First-principles data

Calculations on Hg2ZnO3(0 0 1) (Cmc21) (terminated by half a plane of O over 2 O) with r2SCAN yield a WF of 5.60 eV.